crystal & system & theory & remark & result \\
\hline
α-cristobalite SiO2(101) surface with 4.9 single silanol groups per nm² & Si atom (in a molecule with no bond to the surface; bonded to 2 O and 2 C) of intact adsorbed SiMe2(OMe)2, adsorbed at a surface density of 0.61 × 10¹⁴ per cm² & r²SCAN ΔSCF on r²SCAN+rVV10 geometries & its lab check passed, but had no case like this & Si 2p3/2 core ionization energy (relative to the vacuum level of the surface with no adsorbate, calibrated using one experimental peak) 107.39 eV; Si 2p3/2 chemical shift referenced to the substrate's own Si 2p3/2 line -1.25 eV; Si 2p3/2 CLS in the initial-state approximation, relative to the substrate peak -1.10 eV; relaxation contribution to the Si 2p3/2 chemical shift with respect to the substrate peak -0.15 eV \\
monoclinic HfO2 & point defect Hg_{Hf}, charge -3, spin 1/2, about C1 symmetry, nucleus: O with 3 Hf at 2.07 to 2.16 Å, 2.64 Å from the atom with the most spin & HSE & this charge is never the stable one & ¹⁷O A_iso -47.2 MHz; electron–nuclear dipolar coupling constant T for ¹⁷O (A∥ = A_iso + 2T) -4.83 MHz; ¹⁷O quadrupolar coupling constant CQ 0.63 MHz; quadrupolar asymmetry parameter ηQ 0.83; ∫(ρ↑ − ρ↓) dV over the atom's Voronoi cell 0.051 electrons; Ns↑ − Ns↓ in the atom's PAW sphere 0.005 electrons \\